First-principles data

Q: What does DFT (PBEsol) give for K3RbGe2As4 in Cm (+2% uniaxial strain along [100])?
A: The softest optical mode frequency at q = 0 (negative if unstable) is 56.88 cm⁻¹.